{"formula": "gold(I) sulfide (Au2S)", "sg": "P2_1/m", "xc": "PBEsol", "mean distance from the Au site to its first shell of neighbours [Å]": 2.485}